Computed values

## Au(111) [Fm-3m]/WSe2(0001) [P6_3/mmc] interface
r²SCAN+rVV10 results
shortest film–substrate distance: 2.96 Å
interfacial dipole: 0.870 eV

## Tb(0001) [P6_3/mmc]/InGaSb2(112) [P-4m2] [zincblende (110)] interface
r²SCAN+rVV10 results
shortest film–substrate distance: 2.85 Å
interfacial dipole: -0.877 eV

## NiSi(001) [Pnma]/Sc2O3(110) [Ia-3] interface
r²SCAN+rVV10 results
shortest film–substrate distance: 1.70 Å
interfacial dipole: 2.32 eV

## Ti2N(210) [P4_2/mnm]/SrGeTeO6(11-20) [P312] interface
r²SCAN+rVV10 results
shortest film–substrate distance: 1.90 Å
interfacial dipole: -0.899 eV

## Hf(0001) [P6_3/mmc]/WO3(001) [P4/nmm] interface
r²SCAN+rVV10 results
shortest film–substrate distance: 1.99 Å
interfacial dipole: -1.27 eV

## MoN(10-10) [P6_3mc]/ZnGa2O4(100) [Fd-3m] interface
r²SCAN+rVV10 results
shortest film–substrate distance: 1.98 Å
interfacial dipole: -0.854 eV

## NbN(10-10) [P-6m2]/InSb(100) [F-43m] interface
r²SCAN+rVV10 results
shortest film–substrate distance: 2.25 Å
interfacial dipole: 1.63 eV

## LaS(100) [Fm-3m]/AlGa3N4(010) [Cm] [wurtzite (11-20)] interface
r²SCAN+rVV10 results
shortest film–substrate distance: 2.46 Å
interfacial dipole: -1.88 eV

## MgO(100) [Fm-3m]/SiC2N4(100) [Pn-3m] interface
r²SCAN+rVV10 results
shortest film–substrate distance: 1.67 Å
interfacial dipole: -3.57 eV

## Ti(10-10) [P6_3/mmc]/DyCl3(001) [Cmcm] interface
r²SCAN+rVV10 results
shortest film–substrate distance: 2.34 Å
interfacial dipole: -0.886 eV

## Fe3Al2Si4(010) [Cmcm]/LaYO3(001) [Pnma] interface
r²SCAN+rVV10 results
shortest film–substrate distance: 1.72 Å
interfacial dipole: 1.68 eV

## C2/c Nb2O5(100) on P3221 SiO2(10-10)
r²SCAN+rVV10 results
shortest film–substrate distance: 1.64 Å